First-principles data

formula; space group; theory; difference between the two highest principal refractive indices
YTeCl; P2₁/m; derived from perturbation theory for the dielectric response (r2SCAN); 0.217
IrI2Cl; C2/m; derived from perturbation theory for the dielectric response (r2SCAN); 0.206
HgTlF₂; C2/m; derived from perturbation theory for the dielectric response (r2SCAN); 0.245
IrI3; C2/m; derived from perturbation theory for the dielectric response (r2SCAN); 0.001
lutetium oxyiodide; Pmmn; derived from perturbation theory for the dielectric response (r2SCAN); 0.154